DFT results

## Co3Hf2Ni (space group R-3m, No. 166)
DFT (r2SCAN) results
magnetic moment per atom: 0.5 μ_B/atom

## As6Rh7Sc4 (space group Im-3m, No. 229)
DFT (r2SCAN) results
magnetic moment per atom: 0.0 μ_B/atom

## AsGeLi2Mn2 (space group P4mm, No. 99)
DFT (r2SCAN) results
magnetic moment per atom: 0.0 μ_B/atom

## Be3Ni (space group P21/m, No. 11)
DFT (r2SCAN) results
magnetic moment per atom: 0.0 μ_B/atom

## CsLuSnS4 (space group P-1)
HSEsol results
magnetic moment per atom: 0.0 μ_B/atom

## As6KNaSi3Sn (space group P-1, No. 2)
DFT (r2SCAN) results
magnetic moment per atom: 0.0 μ_B/atom

## WC-type HfS (space group P-6m2)
DFT (r2SCAN) results
magnetic moment per atom: 0.0 μ_B/atom

## CoPt3O6 (space group P21/m)
DFT (r2SCAN) results
magnetic moment per atom: 0.0 μ_B/atom

## V3MoN4 (space group Fmm2)
DFT (r2SCAN) results
magnetic moment per atom: 0.0 μ_B/atom

## C12H10 (space group P21/c)
HSE06+D3 results
magnetic moment per atom: 0.0 μ_B/atom

## B4N4Rb (space group P-6m2, No. 187)
DFT (r2SCAN) results
magnetic moment per atom: 0.0 μ_B/atom

## GaO7SbScY (space group Ima2, No. 46)
DFT (r2SCAN) results
magnetic moment per atom: 0.0 μ_B/atom